Al2MoNi9 (space group P4/mmm, tetragonal) by MACE-MPA-0 (machine-learned potential) -> Hill shear modulus 97.55 GPa, polycrystalline Young's modulus (Hill) 251.3 GPa, elastic tensor component C11 273.7 GPa, elastic tensor component C12 157.1 GPa, elastic tensor component C13 155.1 GPa, elastic tensor component C33 295.9 GPa
Au5InY4 (space group P4/mmm, tetragonal) by PET-MAD-S 1.6 (machine-learned potential) -> Hill shear modulus 26.53 GPa, polycrystalline Young's modulus (Hill) 71.11 GPa, elastic tensor component C11 109.4 GPa, elastic tensor component C12 55.49 GPa, elastic tensor component C13 56.75 GPa, elastic tensor component C33 109.9 GPa